| Compound | Space group | Case | Functional | Remark | Calculated bandgap energy [eV] | observed |
|---|---|---|---|---|---|---|
| C10H6As4O4 | Fmmm, no. 69 | (001) plane strained biaxially by +1.2% | r2SCAN | - | 0.00 | - |
| Hf4CuAg3Ge8 | I-42m, no. 121 | - | PBEsol | - | 0.00 | - |
| LaCu3O4 | Pm-3n, no. 223 | - | HSE12s | - | 0.00 | - |
| Ba2GeSe4 | P21/m, no. 11 | - | HSE06 | - | 2.45 | - |
| TiVPb2S8 | P-3m1, no. 164 | with the lattice vectors of TiVSn2S8 | HSE06+D3(BJ) | doubtful | 0.30 | - |
| ScPt5Sb | P4/mmm | +2.4% uniaxial strain along [100] | HISS+SOC | - | 0.00 | - |
| ordered SrMn2Si1.5Ge0.5 | Amm2, no. 38 | - | BEEF-vdW | - | 0.00 | - |
| CdAuF5 | P-1 | -2.25% biaxial strain in the (001) plane, other dimensions held | GW (G₀W₀@HSE06) | - | 6.70 | - |
| BaIn2Te4 | I422 | - | HSE06 | - | 1.63 | - |
| C12H11Cl3CoN6 | P-1, no. 2 | - | LDA | - | 0.56 | - |
| Cd3HgZn4Se8 | R3m | at 6 GPa | vdW-DF2 | doubtful: the gap is so narrow that the bands may be crossed or inverted | 0.13 | - |
| La2Sc4As2S | Cm, no. 8 | - | rMS-RPBEl | - | 0.00 | - |
| Fe2Mn3Pt | P-3m1, no. 164 | (0001) plane strained biaxially by -3.6% | revTPSS | - | 0.00 | - |
| TaRuCoCu | Pmmm, no. 47 | - | PBEsol+DMFT | - | 0.00 | - |
| Sc2Ni2Ge3 | Cmcm, no. 63 | (001) plane strained biaxially by -1% | HSE06 | - | 0.00 | - |
| LiNbO3-type ZnGeO3 | R3c | - | optB86b-vdW | - | 1.80 | - |
| YCu3B2 | P6/mmm, no. 191 | - | r2SCAN | - | 0.00 | - |
| TaNbV2C3 | R3m, no. 160 | - | r2SCAN | - | 0.00 | - |
| Ca2SbTaO6 | R-3, no. 148 | 6 GPa | GW (G₀W₀@PBEsol) | - | 2.02 | - |
| NaCrS2 | P-3m1, no. 164 | with the lattice vectors of NaCrSe2 | PBEsol+U+SOC | - | 1.08 | - |
| C20H16Br4FeS8Se8 | P-1, no. 2 | (010) plane strained biaxially by -2.4% | SCAN+rVV10 | - | 0.00 | - |
| CoOF | P41212 | spins 90° spiral | r2SCAN | doubtful: so small a gap may close between the k-points | 0.05 | - |
| ScPdGa | Pnma, no. 62 | - | HSE06 | - | 0.00 | - |
| C10H10F6IN2P | C2/m, no. 12 | - | r2SCAN+D4 | - | 3.84 | - |
| ordered BeZnS1.5Se0.5 | P3m1, no. 156 | - | GLLB-SC | - | 3.85 | - |
| Lu2O3 | Cmcm, no. 63 | -3% (010) biaxial strain, out-of-plane dimension fixed | LDA | - | 2.12 | unstrained Lu2O3 (cubic, Ia-3): band gap 5.8 eV |
| TiSiO4 | I41/a | - | QSGW | - | 5.19 | - |
| Rb2SbSeCl5 | I4mm | +3.38% shear strain between [110] and [001] | TPSSh | - | 1.08 | - |
| Ti5Rh4Pt | P4/mmm, no. 123 | - | TM | - | 0.00 | - |
| α-cristobalite SiO2 | P41212 | - | PBEsol+D3 | - | 5.79 | SiO2 (phase not stated): band gap 9.0 eV (indirect) |
| ordered GeZnSe0.5Te1.5 | P3m1, no. 156 | - | HSE06 | - | 0.54 | - |
| Y3NbO7 | Cmcm | +2.4% biaxial strain in the (001) plane, other dimensions held | r2SCAN | - | 3.32 | - |